wurtzite BeO [P63mc], Au_i by DD-RSH-CAM (remark: this charge state isn't settled) → distance between Au and its nearest neighbor Be in the -2 charge state 2.04 angstrom, distance between Au and its nearest neighbor Be in the -3 charge state 2.01 angstrom, distance between Au and its nearest neighbor Be in the -5 charge state 2.02 angstrom